First-principles data

Compound; System; Theory; Remark; Result
bare Cu(111); "reaction [C4H9S]* + AlCl3 → Cl* + [C4H9S]AlCl2 at a full inhibitor layer of butanethiol (bound by BuSH → C4H9S* + ½ H2; 6.1 per nm²), 1.48 nm² cell, gas at 10 Pa"; transition-state theory on rev-vdW-DF2//r2SCAN+rVV10; "not checked against measurements; with estimated vibrations"; "Arrhenius E_a of the reaction from the adsorbed state at 250 °C 2.18 eV; log k (base 10, k in s⁻¹) for the surface reaction from the adsorbed state at 250 °C -8.3; log10 of the backward rate constant (s⁻¹) at 250 °C 11.7; log10 of the reactive sticking coefficient at 250 °C -21.8"
amorphous Si3N4 with surface densities of 4.3 NH2 and 4.3 NH per nm²; reaction B2H6 → B2H6* (in which its B-H bond parts), in-plane cell area 1.16 nm², pressure of the gas 10 Pa; transition-state theory on optB88-vdW//r2SCAN+rVV10; "r2SCAN+rVV10 missed its lab check on sticking probabilities; its edge-sharing tetrahedra may be unusually reactive; one patch of a glass that a learned potential made; the slab has a lower form"; "Arrhenius E_a of the reaction from the adsorbed state at 250 °C 0.10 eV; log k (base 10, k in s⁻¹) for the surface reaction from the adsorbed state at 250 °C 10.6; log10 of the one-way (forward) rate per site in s⁻¹ at 250 °C, with no reverse reaction 3.9"
W (110), bare; "reaction Mo(CO)6 → Mo(CO)5* + CO* at a full inhibitor layer of N,N-dimethylaniline (bound by PhNMe2 → C8H10N* + ½ H2; 2.0 per nm²), in-plane cell area 1.48 nm², pressure of the gas 10 Pa"; transition-state theory on r2SCAN+rVV10; "not checked against measurements; with estimated vibrations"; "Arrhenius E_a of the reaction from the adsorbed state at 250 °C 0.51 eV; log₁₀ of the Arrhenius prefactor for the surface reaction starting from the adsorbed state, in s⁻¹, at 250 °C 13.1; log k (base 10, k in s⁻¹) for the surface reaction from the adsorbed state at 250 °C 8.2; log10 of the backward rate constant (s⁻¹) at 250 °C -7.3; log10 of the reactive sticking coefficient at 250 °C -5.8"
amorphous SiO2 with 4.1 OH per 100 Å² of surface; reaction O-H* + Ta(NtBu)(NMe2)3 → O-Ta(NtBu)(NMe2)2* + HNMe2 (Ta(NtBu)(NMe2)3 = (tert-butylimido)tris(dimethylamido)tantalum), in-plane cell area 1.45 nm², pressure of the gas 10 Pa; transition-state theory on optB88-vdW//r2SCAN+rVV10; "r2SCAN+rVV10 missed its lab check on sticking probabilities; a lower path may exist; one patch of a glass that a learned potential made; the saddle may be that of another motion; the slab has a lower form"; "Arrhenius E_a of the reaction from the adsorbed state at 250 °C 0.20 eV; log k (base 10, k in s⁻¹) for the surface reaction from the adsorbed state at 250 °C 10.2; log10 of the backward rate constant (s⁻¹) at 250 °C 6.5; log10 of the reactive sticking coefficient at 250 °C 0.0"
Ru (0001), bare; "reaction HfCp2Cl2 → C10H9Cl2Hf* + H* (by C-H scission; HfCp2Cl2 = dichlorobis(cyclopentadienyl)hafnium) at a full inhibitor layer of aniline (bound by aniline → C6H6N* + ½ H2; 1.9 per nm²), in-plane cell area 1.57 nm², pressure of the gas 10 Pa"; transition-state theory on r2SCAN+rVV10; "not checked against measurements; with estimated vibrations"; "Arrhenius E_a of the reaction from the adsorbed state at 250 °C 0.48 eV; log₁₀ of the Arrhenius prefactor for the surface reaction starting from the adsorbed state, in s⁻¹, at 250 °C 13.1; log k (base 10, k in s⁻¹) for the surface reaction from the adsorbed state at 250 °C 8.5; log10 of the backward rate constant (s⁻¹) at 250 °C 7.1; log10 of the reactive sticking coefficient at 250 °C 0.0"
aminated m-HfO2(001) with 3.8 bridging NH2/nm² and 3.8 bridging OH/nm²; reaction N-H* + SiMe3(NMe2) → N-SiMe3* + HNMe2 (SiMe3(NMe2) = (dimethylamino)trimethylsilane), in-plane cell area 1.06 nm², pressure of the gas 10 Pa; transition-state theory on HSE06-D3(BJ)//r2SCAN+rVV10; "r2SCAN+rVV10 missed its lab check on sticking probabilities; a lower path may exist; the slab has a lower form"; "Arrhenius E_a of the reaction from the adsorbed state at 250 °C 1.59 eV; log k (base 10, k in s⁻¹) for the surface reaction from the adsorbed state at 250 °C -4.4; log10 of the backward rate constant (s⁻¹) at 250 °C -5.6; log10 of the reactive sticking coefficient at 250 °C -14.6"
Mo (110), bare; "reaction Ru(tmm)(CO)3 → C7H5O3Ru* + H* (by C-H scission; Ru(tmm)(CO)3 = tricarbonyl(trimethylenemethane)ruthenium) at a full inhibitor layer of ethanol (bound by EtOH → C2H5O* + ½ H2; 5.9 per nm²), in-plane cell area 1.54 nm², pressure of the gas 10 Pa"; transition-state theory on optB88-vdW//r2SCAN+rVV10; "not checked against measurements; an unconfirmed saddle; the inhibitors move aside, over an unknown barrier; with estimated vibrations"; "Arrhenius E_a of the reaction from the adsorbed state at 250 °C 0.67 eV; log k (base 10, k in s⁻¹) for the surface reaction from the adsorbed state at 250 °C 4.2; log10 of the backward rate constant (s⁻¹) at 250 °C 6.1; log10 of the reactive sticking coefficient at 250 °C -9.2"
amorphous TiO2 with 4.1 OH per 100 Å² of surface; "reaction C3H9OSi* + H2O → C3H10OSi + OH* at a full inhibitor layer of (dimethylamino)trimethylsilane (bound by SiMe3(NMe2) + H* → SiC3H9* + C2H7N; 3.4 per nm²), in-plane cell area 1.46 nm², pressure of the gas 10 Pa"; transition-state theory on ωB97M-V//r2SCAN+rVV10; "r2SCAN+rVV10 missed its lab check on layers' densities and losses; one patch of a glass that a learned potential made"; "Arrhenius E_a of the reaction from the adsorbed state at 250 °C 0.74 eV; log k (base 10, k in s⁻¹) for the surface reaction from the adsorbed state at 250 °C 4.2; log10 of the backward rate constant (s⁻¹) at 250 °C 11.7; log10 of the reactive sticking coefficient at 250 °C -7.8"
4H-SiC(0001) with 1 ML of OH (one atop each surface Si); reaction OH* + BuSH → SBu* + H2O (BuSH = butanethiol), in-plane cell area 0.98 nm², pressure of the gas 10 Pa; transition-state theory on r2SCAN+rVV10; "this method missed its lab check on sticking probabilities; a higher saddle may lie on the way; on the hexagonally stacked one of this polytype's two terraces"; "Arrhenius E_a of the reaction from the adsorbed state at 250 °C 3.25 eV; log₁₀ of the Arrhenius prefactor for the surface reaction starting from the adsorbed state, in s⁻¹, at 250 °C 10.5; log k (base 10, k in s⁻¹) for the surface reaction from the adsorbed state at 250 °C -20.8; log10 of the backward rate constant (s⁻¹) at 250 °C -9.8; log10 of the reactive sticking coefficient at 250 °C -33.9"
amorphous WO3 with 4.1 × 10¹⁴ OH/cm² (model of W native oxide); "reaction O-H* + MoO2Cl2 → O-MoO2Cl* + HCl at a full inhibitor layer of (dimethylamino)trimethylsilane (bound by SiMe3(NMe2) + H* → SiC3H9* + C2H7N; 2.7 per nm²), in-plane cell area 1.46 nm², pressure of the gas 10 Pa"; transition-state theory on optB88-vdW//r2SCAN+rVV10; "not checked against measurements; from a constrained structure, not a true saddle; one patch of a glass that a learned potential made; the products lie above the transition state; with estimated vibrations"; "Arrhenius E_a of the reaction from the adsorbed state at 400 °C 1.39 eV; log k (base 10, k in s⁻¹) for the surface reaction from the adsorbed state at 400 °C 1.4; log10 of the reactive sticking coefficient at 400 °C -12.5"
bare TiN(100) surface; "reaction SiMe(NMe2)3 → C7H20N3Si* + H* (by C-H scission, on the surface's metal atoms; SiMe(NMe2)3 = tris(dimethylamino)(methyl)silane), in-plane cell area 1.16 nm², pressure of the gas 10 Pa"; transition-state theory on optB88-vdW//r2SCAN+rVV10; r2SCAN+rVV10 missed its lab check on sticking probabilities; "Arrhenius E_a of the reaction from the adsorbed state at 250 °C 1.50 eV; log k (base 10, k in s⁻¹) for the surface reaction from the adsorbed state at 250 °C -1.8; log10 of the backward rate constant (s⁻¹) at 250 °C 2.1; log10 of the reactive sticking coefficient at 250 °C -12.2"
amorphous Si2N2O with 1.7 NH2, 3.4 OH and 3.4 NH per nm²; reaction AsH3 → AsH2* + H* (with the H going to the surface's N or O, opening one of the surface's Si-N bonds), 1.18 nm² cell, gas at 10 Pa; transition-state theory on r2SCAN+rVV10; "this method missed its lab check on sticking probabilities; its edge-sharing tetrahedra may be unusually reactive; one patch of a glass that a learned potential made; the slab has a lower form"; "Arrhenius E_a of the reaction from the adsorbed state at 250 °C 1.82 eV; log₁₀ of the Arrhenius prefactor for the surface reaction starting from the adsorbed state, in s⁻¹, at 250 °C 11.4; log k (base 10, k in s⁻¹) for the surface reaction from the adsorbed state at 250 °C -6.1; log10 of the backward rate constant (s⁻¹) at 250 °C -2.5; log10 of the one-way (forward) rate per site in s⁻¹ at 250 °C, with no reverse reaction -14.4"